Computed values

HgZn8 (I4/mmm, #139) was studied in r2SCAN+SOC, where its theoretical band gap equals 0.00 eV.
CuAsTe (P-3m1, #164) was studied in DFT (r2SCAN), where its atomic volume equals 25.0 A^3/atom.
Within hybrid DFT (HSE06), ordered Mo1.5W0.5N (Pmm2, #25) (under uniaxial strain of +2% in the [001] direction) is found to have an atomic volume of 11.9 A^3/atom.
Within hybrid DFT (HSE06), Ta4Mo3 (P6/mmm, #191) (remark: doubtful: it includes the strain energy of another functional's geometry) is found to have a ΔE_f of -0.04 eV/atom.
Zr2PdSb3 (P-4m2, #115) (+1.5% (001) biaxial strain) was studied in PET-OMat-S (machine-learned potential), where its lowest ω_opt(Γ) (< 0 if imaginary) equals 66.77 cm⁻¹.
Zr4AuIn (P2/m, #10) was studied in LAK, where its DOS near E_F (about ±0.4 eV) equals 0.819 states/eV per atom.
Mg2VO3 (Immm, #71) was studied in PET-OMat-S (machine-learned potential), where its atomic volume equals 10.1 A^3/atom.
Si4GeC3 (P-43m, #215) (+1.6% (001) biaxial strain) was studied in DFT (PBEsol), where its DOS near E_F (about ±0.2 eV) equals 0.136 states/eV per atom, its energy relative to the unstrained structure equals 5.711 meV per atom and its direction-averaged in-plane stress σ_ip (positive for tension) equals 4.513 GPa.
Within DFT (PBEsol), Ti4O2PSe (P-6m2, #187) is found to have a DOS near E_F (about ±0.2 eV) of 0.645 states/eV per atom, a polycrystalline shear modulus in the Voigt-Reuss-Hill approximation of 82.06 GPa, a Hill Young's modulus E_H of 213.0 GPa, a single-crystal elastic constant C11 of 251.9 GPa, a single-crystal elastic constant C12 of 110.3 GPa and a single-crystal elastic constant C13 of 144.4 GPa.
Zr2TaRu6Sn3 (Cmmm, #65) was studied in hybrid DFT (HSE06), where its DOS near E_F (about ±0.4 eV) equals 0.348 states/eV per atom.
Within DFT (r2SCAN), Zn2Ni3Si (R-3m, #166) is found to have a DOS near E_F (about ±0.2 eV) of 0.334 states/eV per atom.
Within hybrid DFT (HSE06), BaZnTe2O7 (Ama2) (remark: without LO-TO splitting) is found to have a highest phonon wavenumber at q = 0 (without LO–TO splitting) of 810 cm⁻¹.
Within DFT (PBEsol), K2CaZn2Te4 (C2/m, #12) is found to have a bulk modulus B of 22 GPa.
Within HISS, Nd3SrN (Pm-3m, #221) (remark: doubtful: the cells may be in different spin or electronic states, so their differences needn't come from the stated change) is found to have a DOS near E_F (about ±0.2 eV) of 0.551 states/eV per atom, a spin polarisation in the vicinity of the Fermi level of 19.36 % and a max. atomic spin moment m_s of 3.129 μB.
BAl3SbAs3 (P3m1, #156) was studied in DFT (PBEsol) (remark: without LO-TO splitting), where its highest phonon wavenumber at q = 0 (without LO–TO splitting) equals 595 cm⁻¹.
Cd6S3Se2Te (P31m, #157) was studied in PET-OMat-S (machine-learned potential), where its ΔE_f equals -0.59 eV/atom.